Simulation summary

GGA-PBEsol gives iron monoantimonide (P63/mmc, #194) (ferromagnetic (0001) sheets with alternating magnetization) a net magnetic moment μ of 0.0 Bohr magnetons per atom.
GGA-PBE gives NbTaV2O8 (Pm, #6) (+1.5% (001) biaxial strain, out-of-plane dimension fixed) a net magnetic moment μ of 0.3 Bohr magnetons per atom.
RPBE gives xifengite (Fe5Si3) (under biaxial strain of -2% in the (0001) plane) a net magnetic moment μ of 1.0 Bohr magnetons per atom. In the lab, unstrained Fe5Si3 (D8_8 (Mn5Si3 type), P63/mcm) shows a saturation moment per atom of 0.606 μB (0 K).
LDA predicts that SnVS2Se2 (P-6m2, #187) has a net magnetic moment μ of 0.1 Bohr magnetons per atom.
GGA-PBEsol gives TiV3O6 (R3, #146) (under biaxial strain of +1% in the (0001) plane) a net magnetic moment μ of 0.1 Bohr magnetons per atom.
r²SCAN gives Fe2Co3Cu3 (P4mm) (+3.6% biaxial strain in the (001) plane) a net magnetic moment μ of 1.4 Bohr magnetons per atom.
rSCAN predicts that FeCoNi2 (R3m) has a net magnetic moment μ of 1.6 Bohr magnetons per atom.
TPSS gives MnFeNi6 (P4/mmm, #123) a net magnetic moment μ of 1.2 Bohr magnetons per atom.
GGA-PBEsol gives LuFeBC (P4mm, #99) (fixed ScFeBC cell) a net magnetic moment μ of 0.4 Bohr magnetons per atom.
revPBE predicts that Na2Mn2PAs (P4mm, #99) (ferromagnetic (110) sheets with alternating magnetization) has a net magnetic moment μ of 0.0 Bohr magnetons per atom.
GGA-PBE predicts that Fe2AsBr (P-6m2, #187) has a net magnetic moment μ of 0.9 Bohr magnetons per atom.
GGA-PBE gives Sr2NbRuO6 (I4/m, #87) a net magnetic moment μ of 0.1 Bohr magnetons per atom.
r²SCAN gives FePt3 (P4/mmm, #123) (at p = 3 GPa) a net magnetic moment μ of 0.0 Bohr magnetons per atom. Experimentally, FePt3 (disordered, Fm-3m) at ambient pressure has a saturation moment per atom of 1 μB (disordered by plastic deformation, 24.9 at.% Fe).
LDA predicts that Ti2NbVS8 (Pmmm, #47) (+1.5% [010]/[100] shear strain) has a net magnetic moment μ of 0.0 Bohr magnetons per atom.
r²SCAN gives AuInCr4S8 (F-43m) (spins ferromagnetic) a net magnetic moment μ of 0.9 Bohr magnetons per atom.
WC predicts that CoFe (Pm-3m, #221) has a net magnetic moment μ of 2.2 Bohr magnetons per atom. When it is measured, the saturation moment per atom is 2.35 μB (CsCl type (B2), atomically ordered).
rev-vdW-DF2 predicts that MnZnPBr (R3m, #160) has a net magnetic moment μ of 1.2 Bohr magnetons per atom.
PW91 predicts that Mo2CoAl (F-43m, #216) (fixed Cr2CoAl cell) has a net magnetic moment μ of 0.0 Bohr magnetons per atom.
GGA-PBEsol gives CdNiSi2O6 (C2/c, #15) a net magnetic moment μ of 0.2 Bohr magnetons per atom.
PBE+U predicts that AgCoSiO4 (C2221, #20) has a net magnetic moment μ of 0.0 Bohr magnetons per atom.
GGA-PBE predicts that Ni3Fe (P-6m2, #187) has a net magnetic moment μ of 1.1 Bohr magnetons per atom. Experiment gives Ni3Fe (Cu3Au type, Pm-3m) a saturation moment per atom of 1.2 μB (0 K, ordered state).
r²SCAN predicts that Na8Mn5O10 (Cm, #8) has a net magnetic moment μ of 0.7 Bohr magnetons per atom.
GGA-PBE gives AgMnAsS3 (Cc) (remark: not the ground state) a net magnetic moment μ of 0.8 Bohr magnetons per atom.
GGA-PBEsol predicts that Co6PtNi (P-6m2) (remark: doubtful: the cell isn't fully relaxed) has a net magnetic moment μ of 1.4 Bohr magnetons per atom.